First-principles data

WSi2 in I4/mmm, diffusion of interstitial Ta by optB86b-vdW on r2SCAN geometries (remark: not checked against measurements; may not be converged with the cell's size) → solution energy at the highest saddle point, relative to bulk Ta 9.44 eV
Ta in Im-3m, Ag migration by the interstitial mechanism by RPBE on r2SCAN geometries (remark: not checked against measurements) → solution energy at the highest saddle point, relative to bulk Ag 5.32 eV
MoSi2 in I4/mmm, Ti migration by the interstitial mechanism by optB86b-vdW on r2SCAN geometries (remark: not checked against measurements; may not be converged with the cell's size) → solution energy at the highest saddle point, relative to bulk Ti 6.52 eV
Ti2N in P42/mnm, diffusion of interstitial Li by DFT-r2SCAN (remark: not checked against measurements) → solution energy at the highest saddle point, relative to bulk Li 3.63 eV
Zr in P63/mmc, diffusion of interstitial Si by optB86b-vdW on r2SCAN geometries (remark: not checked against measurements) → solution energy at the highest saddle point, relative to bulk Si 0.81 eV
ZrB2 in P6/mmm, diffusion of interstitial W by RPBE on r2SCAN geometries (remark: not checked against measurements; may not be converged with the cell's size; a lower path may be missing) → solution energy at the highest saddle point, relative to bulk W 14.44 eV